the gas-phase protolysis Ni(dmap)2 + N2H4 → Ni(NH2NH)(dmap) + Hdmap (Hdmap: 1-dimethylamino-2-propanol, dmap: 1-dimethylamino-2-propoxide) was studied in transition-state theory with Eckart tunneling on PBE0-D3(BJ)//ωB97X-D3(BJ) (remark: the same calculation in ωB97M-V missed its lab check on rates; spin-contaminated; part of the path wasn't followed, so the barrier may be higher), where its common logarithm of the high-pressure limiting rate coefficient in cm³ molecule⁻¹ s⁻¹ at 100 °C equals -22.4, its common logarithm of the high-pressure limiting rate coefficient in cm³ molecule⁻¹ s⁻¹ at 200 °C equals -20.7, its common logarithm of the high-pressure limiting rate coefficient in cm³ molecule⁻¹ s⁻¹ at 300 °C equals -19.5 and its common logarithm of the high-pressure limiting rate coefficient in cm³ molecule⁻¹ s⁻¹ at 400 °C equals -18.7.

An O atom (bonded to 3 In; 2.55 Å from the defect) at interstitial H (charge -1; as H on metal; nearest metals In at 1.9 Å, In at 2.0 Å, In at 2.9 Å, In at 3.3 Å and In at 3.4 Å) in amorphous In2O3 was studied in r2SCAN (remark: not checked against measurements; a learned potential made the glass; the structure isn't a minimum in HSE06; usually not the lowest form at this charge; without the cell's charged background, about 0.2 eV higher per unit of positive charge; with the core hole its sign may differ), where its initial-state O 1s core-level shift (CLS) from the mean O binding energy in the defect-free film equals -0.22 eV and its initial-state ΔBE(O 1s) vs. the same atom without the defect equals -0.20 eV.

Within rev-vdW-DF2//r2SCAN+rVV10, the etch step *AlF2 + *O + HF(g) + H2O(g) → *AlF2-F + *O-H + H2O(g), where F is shared with Al (HF splitting its H-F bond over AlF2 and O, with H2O as the proton's relay) on non-crystalline Al2O3 bearing 7.2 fluorine atoms per nm² (at a site with one Al that starts bonded to F at 1.65, F at 1.72, O at 1.79 and O at 1.82 Å, 1.11 nm² cell) (remark: not checked against measurements; one patch of a glass that a learned potential made; one site of one small amorphous model; other bonds change too; the surface is metastable, as it has a lower form) is found to have a relative energy of the separated products (separated reactants = 0) of -0.59 eV, a reaction energy from separated reactants to separated products at the most favorable site found of -1.85 eV and a reaction energy from separated reactants to adsorbed products of -1.56 eV.

Within rev-vdW-DF2, CO* on C-precovered Mo(110), 11.6 C nm⁻² (1.12 nm² cell) (remark: the surface itself rearranges; the layer rearranges into a lower form than its reference; the search may have missed a lower arrangement of the layer; may include a further rebuilding of the surface) is found to have a net adsorbate charge (Bader partitioning of the electron density) of -0.51 e, an adsorption-induced work function change of 0.12 eV and a highest-frequency harmonic mode of the adsorbate of 1835 1/cm.

The Al–Li complex (Al_Si–Li_i) in quartz (silicon(IV) oxide) (#154) (charge +1, spin 1/2, about C1 symmetry, nucleus: O with 1 Si at 1.61 Å, 1 Al at 1.73 Å and 1 Li at 1.96 Å, 2.76 Å from the atom with the most spin) was studied in HSE06 (remark: HSE06, which gave the structure, may spread the hole too far), where its ¹⁷O principal hyperfine coupling constant (smallest in magnitude) equals 7.78 MHz, its ¹⁷O principal hyperfine coupling constant (middle by magnitude) equals 7.91 MHz, its oxygen-17 hyperfine interaction tensor eigenvalue farthest from zero equals -29.5 MHz and its core spin-polarisation contribution to A_iso(¹⁷O) equals 10.3 MHz.

Au migration by the vacancy mechanism in TiSi2 (Cmcm) (on Si's site, paired with a vacancy of Si, axes a < c < b, rich limits set by the pure elements or spontaneous vacancies, ignoring other compounds) was studied in RPBE on r2SCAN geometries (remark: the same calculation in r2SCAN missed its lab check; diffusion in real samples may be far faster), where its diffusion activation energy at the equilibrium vacancy concentration under Ti-rich conditions equals 1.08 eV and its diffusion activation energy at the equilibrium vacancy concentration under Si-rich conditions equals 1.77 eV.

Within HSE06, a missing oxygen atom with 2 added hydrogen atoms near the GaN(0001)/Al2O3 interface (1.1 Å into the amorphous Al2O3 from interface 1, the Ga face, (0001), of GaN against Al2O3) (remark: one site in one model; this method missed its lab check) is found to have an ε(+2/0) − E_VBM, GaN of 2.33 eV.

Within DD-RSH-CAM, a Pd substitutional on B (Pd_B) in cubic boron monoarsenide (#216) (remark: unreliable, as a larger cell changes the relaxation energy greatly) is found to have a Franck–Condon relaxation energy on hole trapping by the -1 charge state of 0.15 eV and a mean phonon energy ħω for hole capture at q = -1 of 46 meV.